{"compound": "BrInO4Sb2", "space_group": "P4/mmm, no. 123", "system": "V(O)⁰ center, 32-site supercell", "method": "HSE06", "remark": "doubtful", "theoretical maximum bandgap in the neighbourhood of the Fermi energy [eV]": 1.008}